| formula | case | theory | remark | ΔE_IS relative to a lone neutral passivated DB and H2 gas [eV] | final-state energy relative to the isolated neutral passivated site and gas-phase H2 [eV] |
|---|---|---|---|---|---|
| twofold-coordinated N with a dangling bond (bonded to two Si) near Si3N4/Al0.25Ga0.75N interfaces on polar Al0.25Ga0.75N faces | 4.8 Å into the amorphous Si3N4 from interface 2, the N face, (000-1), of Al0.25Ga0.75N against Si3N4, total charge 0, reaction: N-H + H′2 → N-H′ + HH′ | HSE06 | one path at one site in one model; not checked against measurements | 0.65 | 0.65 |